Computed values

A neutral vanadium-on-Nb antisite in TiNbV₄ [F4̄3m] (24-atom simulation cell, with respect to the elemental phases) was studied in LAK (remark: doubtful: it includes the strain energy of another functional's geometry), where its E_f equals 0.26 eV.
The Pt_Rh defect in KRhTe₂ [R3m] (on 1 of 7 sublattice sites) was studied in HSE06 (remark: doubtful: it includes the strain energy of another functional's geometry), where its substitution energy E_sub equals 1.09 eV.
The (010) surface of Ba2SiO4 [P21/m] (5.7 Å film) was studied in HSE12s, where its electron affinity equals 1.01 eV.
Within AM05, the (001) surface of LaNiCu2 [P-1] (6.0 Å film) is found to have a density of states N(E) averaged over approximately EF ± 0.2 eV of 0.876 states/eV per atom.